DFT results

Calculations on BeCd₄Zn₃Te₈ (Pm, no. 6) (+2% biaxial strain in the (100) plane, other dimensions held) with PBE0@PBE yield a theoretical band gap of 2.51 eV.
Calculations on Hf₆C₅ (C2/m, no. 12) with SevenNet-0 (machine-learned potential) (remark: without LO-TO splitting) yield a highest zone-center phonon frequency of 684 cm-1.
Calculations on a sheet of GeBiInTe4 (-1.2% uniaxial strain along a shortest lattice vector) with PBE (remark: doubtful: the cells may differ in a second way, such as a distortion that only some of them made, so their differences needn't come from the stated change) yield a mean distance to the nearest neighbour of 2.940 Å, a height between the outermost atoms of 11.08 Å, a shortest distance from Ge to its first shell of neighbours of 2.842 Å, a longest distance from Ge to its first shell of neighbours of 2.872 Å and a transverse strain in the plane of 1.510 %.
With PBE, we obtain for PbSi₃C₄ (P3m1, no. 156) (remark: doubtful: the gap is so narrow that the bands may be inverted) a hole mass (harmonic mean over directions) of 0.569 m_e.